| Formula | Symmetry | System | Functional | Remark | Result |
|---|---|---|---|---|---|
| ferroelectric orthorhombic hafnium oxide | - | carbon incorporated on the oxygen sublattice, charge -1, spin 1/2, on the O site with 4 Hf at a mean 2.18 Å, about C1 symmetry, nucleus: Hf with 6 O at 2.04 to 2.28 Å and 1 C at 2.19 Å, 2.19 Å from the atom with the most spin | r2SCAN on HSE06 geometries | the electron may be partly the host's own; the isotropic part lacks core polarization | ¹⁷⁷Hf isotropic hyperfine parameter a_iso 55.7 MHz; ¹⁷⁷Hf anisotropic hyperfine parameter b (A∥ = a + 2b) 7.18 MHz |
| zirconium trialuminide (Al3Zr) | Pm-3m | zirconium-on-aluminum antisite defect | PBEsol + dilute-defect thermodynamics with r2SCAN vibrations | not checked against measurements | base-10 logarithm of the equilibrium number of defects per lattice site at 400 °C in the stoichiometric compound -6.3; log10 of the equilibrium defect site fraction (per lattice site) at 400 °C, 0.2 at.% Al excess -10.7; log10 of the equilibrium defect site fraction (per lattice site) at 400 °C, 0.2 at.% Zr excess -2.7 |
| interstitial La solute atom in amorphous Si:H with c_H = 10 at.% | - | charge +2, Fermi level at mid-gap, mean over cells' lowest sites | DD-PBE0 on r2SCAN geometries | not checked against measurements; a learned potential made the glass; charge or spin leaves the guest in some cells; an electronic state is unsure; the glass settled further in some cells | solution energy with a gas-phase La atom as reference -5.15 eV |
| clean Ru(0001) surface | - | surface Ru atom (bonded to 9 Ru, and to Cl of the adsorbate; level with the adsorbate-free surface's top heavy atom; one of 3 alike) beside reacted SiMe3Cl (split into C3H9Si (on Ru) and Cl (on Ru)), coverage 0.99 per nm² | RPBE ΔSCF on r2SCAN+rVV10 geometries | its lab check passed, but had no case like this; other products may be lower | Fermi-referenced Ru 3d5/2 XPS binding energy calibrated to a single measured peak 279.73 eV; ruthenium 3d5/2 core-electron binding energy shift (ΔCEBE) from the same level in the substrate -0.27 eV |
| methylated amorphous SiO2 (a model of SiOCH), with 2.8 Si-CH3 and 1.4 OH per nm², carrying the product of O-H* + Ru(EtCp)2 → O-Ru(EtCp)* + EtCpH | - | H2 adsorbed, 1.45 nm² cell, gas at 10 Pa | transition-state theory on optB88-vdW//r2SCAN+rVV10 | not checked against measurements; one patch of a glass that a learned potential made; the precursor's own reaction is doubtful; the slab may have a lower form | base-10 logarithm of the equilibrium fractional coverage of the intact adsorbate at 250 °C, without reactions -7.0 |
| amorphous oxide with a metal composition of In:Ga:Zn = 1:3:2 | - | defect-free, quenched sample 3 | r2SCAN ΔSCF | such values missed their lab check; a learned potential made the glass | change in the mean O 1s − In 3d binding energy difference relative to crystalline In2O3 0.05 eV; Δ[E_B(O 1s) − E_B(Ga 2p)] (mean binding energies, relative to crystalline β-Ga2O3) -0.27 eV; change in the mean O 1s − Zn 2p binding energy difference relative to crystalline ZnO -0.33 eV |
| paired La_Zr and V_O at the 180° DW on (010) in o-ZrO2 (Pca2_1) | - | with the tetragonal pattern reversed and the polar layers in register, which is locally Pbca, charge +1, defect at (0, 0, 0) and (-0.25, -0.25, -0.25) of the non-polar parent's cell, 3-fold O site, one defect per 54 Å² of wall | LDA on r2SCAN+rVV10 geometries | not checked against measurements; the defect changes its form as the wall passes; uncorrected for its images' field, which can attract the wall | defect energy offset between the two domains, magnitude 1.291 eV |
| Pca2_1 ZrO2 (010) slab in vacuum (4 cation layers) | - | polar axis c, in-plane lattice relaxed, with areas as cut, bare | r2SCAN on r2SCAN+rVV10 geometries | not checked against measurements | surface energy σ (mean of both faces) 1.81 J m⁻²; relative energy ΔE referenced to monoclinic P21/c bulk 806.8 meV per cation; energy of the parent bulk crystal relative to the bulk monoclinic (P21/c) phase 50.0 meV per cation; magnitude of the vacuum-level offset between the two faces 0.00 eV |